Computed values

With r²SCAN molecular dynamics, we obtain for the recoil ejection of H from the surface of initially bare W(110), then modified (added H: 14.2 per nm²) (kick along the outward normal to the H atom, which has 3 H-W bonds to the surface and is outermost, 0.85 nm² cell at 0 K, one trajectory after a recoil of 3.294 eV) a magnetization integrated over the atomic spheres of the H at 2.21 fs of 0.00 μB, a magnetization integrated over the atomic spheres of the H at 4.81 fs of 0.00 μB, a magnetization integrated over the atomic spheres of the H at 8.37 fs of 0.00 μB, a magnetization integrated over the atomic spheres of the H at 13.57 fs of 0.33 μB and a magnetization integrated over the atomic spheres of the H at 20.56 fs of 0.36 μB.
With r²SCAN molecular dynamics, we obtain for the recoil ejection of H from the surface of Ge(100)-(2×1), with one OH and one H on each dimer, and every OH on the same side of the row (kick along the outward normal to the H atom, which has 1 H-Ge bond to the surface and lies 0.66 Å below the highest atom, 1.28 nm² cell at 0 K, one trajectory after a recoil of 3.303 eV) a magnetization integrated over the atomic spheres of the H at 2.27 fs of 0.00 μB, a magnetization integrated over the atomic spheres of the H at 5.27 fs of 0.00 μB, a magnetization integrated over the atomic spheres of the H at 9.77 fs of 0.32 μB and a magnetization integrated over the atomic spheres of the H at 16.11 fs of 0.36 μB.